First-principles data

HSE06 on r2SCAN geometries predicts that an O atom (bonded to 1 Ga and 2 Zn; to 2 Ga and 2 Zn without the defect; 2.98 Å from the defect) at an O vacancy holding two H (charge +2; as one H on metal and a hydroxyl; the missing O was bonded to 2 Ga and 1 Zn; nearest metals Ga at 1.9 Å, Ga at 1.9 Å, Ga at 3.5 Å, Zn at 3.8 Å and Ga at 3.8 Å) in amorphous oxide of Ga and Zn in the atomic ratio 1:1 (remark: such values missed their lab check; a learned potential made the glass; includes a lasting rearrangement of the glass) has a quadrupole coupling C_Q of ¹⁷O of -4.61 MHz.